DFT results

Compound; Symmetry; System; Theory; Remark; Result
Al3Sc; Pm-3m; P on Al's site; r²SCAN + defect scattering theory; not checked against measurements; Δρ0/c in the dilute limit 6.93 μΩ cm per at.%
substitutional B at a site 1.4 Å below the Mo(100) surface; -; -; r²SCAN+rVV10 on rescaled rev-vdW-DF2 geometries; "the same calculation in rev-vdW-DF2 missed its lab check on pure metals; a whole plane shifted sideways, so it may depend on the slab's size"; "ΔE_sub (B from BH3(g) − 3/2 H2(g), Mo to Mo(s)) -0.34 eV; segregation energy ΔE_seg referenced to a like site 4.6 Å beneath the surface (negative values favour this site) -1.79 eV"
hydroxylated monoclinic HfO2(-111), with 2.3 terminal OH and 2.3 bridging OH per nm²; -; "band of the bend of OH bonded to two Hf (the higher in wavenumber of 2 such; one mode per cell) at the reacting site after the step O-H* + SiMe3Cl → O-SiMe3* + HCl, 1.3 nm² cell"; PBEsol; "not checked against measurements; the product may have lower forms; rough, from few k-points"; IR band intensity per simulation cell (sum over both field directions parallel to the surface) 120 km/mol
Ni2Al3; P-3m1; randomly located aluminum vacancy defects (V_Al), 12.0 defects per 100 lattice sites, i.e. 20% of the Al sublattice; r²SCAN on PBEsol geometries; "the lattice partly rebuilt itself on relaxing; a cell changed shape, which a film might not allow"; "approximate Al share of the projected DOS at the Fermi level 12 %; approximate Ni share of the projected DOS at the Fermi level 88 %"
B at the Σ13 (31-40)[0001] symmetric tilt grain boundary in hcp Ru; -; one solute atom per 0.83 nm²; r²SCAN; "only its sign was checked against measurements; the host has moments that may be an artifact"; "solute-induced change in the work of separation per solute atom in the Rice-Wang model, lowest-energy site on either fracture surface (negative = embrittling) 0.04 eV; solute-induced change in work of separation, with the solute at its most stable site on either fracture surface 0.01 J/m2"
OH-terminated amorphous SiO2 (4.1 OH nm⁻²); -; "reaction O-[C5H13O2Si]* + HfCl4 → O-HfCl3* + [C5H13O2Si]Cl at a full inhibitor layer of trimethoxy(propyl)silane (bound by Si(nPr)(OMe)3 + H* → SiC5H13O2* + CH4O; 2.8 per nm²), less one molecule per cell,, in-plane cell area 1.45 nm²"; optB88-vdW//r²SCAN+rVV10; "not checked against measurements; an unconfirmed saddle; one patch of a glass that a learned potential made; the slab has a lower form"; "transition-state energy referenced to the reactants at infinite separation 0.82 eV; activation energy Ea referenced to the adsorbed state 2.15 eV"
amorphous InGaZnO4 of low density (4.75 g/cm³); -; "H atom (neighbours Zn at 1.65 Å (which has 3 O), In at 2.08 Å (5 O); nearest O at 2.48 and 2.62 Å) at interstitial H (charge 0; as H on metal; nearest metals Zn at 1.6 Å, In at 2.1 Å, Zn at 3.2 Å, In at 3.5 Å and Ga at 3.6 Å)"; LAK on r²SCAN geometries; "a learned potential made the glass; the structure isn't a minimum in HSE06; this form is never the stable one in HSE06"; "A_iso(¹H) 555 MHz; principal ¹H hyperfine coupling constant of least magnitude 553 MHz; ¹H A-tensor principal value (middle by absolute value) 555 MHz; ¹H hyperfine interaction along the principal axis of strongest coupling 557 MHz"
Si(100)-(2×1) with Cl-Si-Si-Cl surface dimers (one Cl per dimer atom); -; Ge2H6 adsorbed, supercell area 1.18 nm², p_gas = 10 Pa; transition-state theory on optB88-vdW//r²SCAN+rVV10; not checked against measurements; log10(equilibrium coverage) of the molecularly adsorbed species at 250 °C, as a fraction of sites and with reactions neglected -8.9
bare, unpassivated (110) RuAl; -; "surface Ru atom (bonded to H, 6 Al and 4 Ru; 0.1 Å above the adsorbate-free surface's top heavy atom) beside intact adsorbed SiH3(NEt2), adsorbed at an areal density of 1.00/nm²"; r²SCAN ΔSCF on r²SCAN+rVV10 geometries; "its lab check passed, but had no case like this; its calibration, in a metal, may not carry over; at best metastable, as a reacted form is lower"; Ru 3d5/2 binding energy (referenced to the Fermi level, calibrated to one measured line) 278.64 eV
the reaction Rh(EtCp)(CO)2(g) + 2 N2O(g) → Rh(s) + cyclo[C(CHCH3)CHCHCHCH](g) + 2 CO2(g) + 1/2 H2(g) + 2 N2(g); -; -; ωB97M-V with measured sublimation enthalpies; this method missed its lab check; ΔH(298 K) of reaction -6.19 eV
amorphous Si3N4 with 4.3 NH2 and 4.3 NH per nm², carrying the product of N-H* + MoF6 → N-MoF5* + HF; -; reaction MoF5* + H2 → MoHF4* + HF, 1.16 nm² cell; r²SCAN+rVV10; "not checked against measurements; its edge-sharing tetrahedra may be unusually reactive; one patch of a glass that a learned potential made; the precursor's own reaction is doubtful; the saddle may be that of another motion; the slab has a lower form"; "activation energy Ea referenced to the adsorbed state 0.89 eV; transition-state energy referenced to the reactants at infinite separation 0.81 eV"
CoAl; Pm-3m; free-standing (110) slab, 1.4 nm thick,, [1-10] transport, 7 ML slab, 300 K; RPBE on rescaled PBEsol geometries; not checked against measurements; "ballistic conductance per unit width for a Fermi level shift of -0.2 eV 8.65 G₀/nm; ballistic conductance per unit width for a Fermi level shift of -0.1 eV 8.03 G₀/nm; ballistic conductance per unit width for a Fermi level shift of +0.1 eV 7.39 G₀/nm; ballistic conductance per unit width for a Fermi level shift of +0.2 eV 10.3 G₀/nm"
180° domain wall parallel to (10-10) in Al0.833Mg0.111Ta0.056N (wurtzite, P6_3mc); -; inversion domain boundary of zigzag IDB* type, one randomly generated alloy arrangement with 216 sites; r²SCAN+rVV10; -; "a (single domain) 3.156 Å; c (single domain) 4.999 Å"
alpha-Al2O3; R-3c; Ru on Al's site, net spin 3 μB at charge +2 and 2 μB at charge +1; r²SCAN; such energies were too low in their lab check; "classical (Franck-Condon) emission energy for radiative electron capture at charge +2 5.22 eV; vertical optical transition energy for electron ionization at q = +1 7.07 eV; vertical emission energy for recombination of a valence band hole with the defect in charge state +1 0.09 eV; E_abs for hole photoemission to the valence band from q = +2 (vertical) 1.93 eV"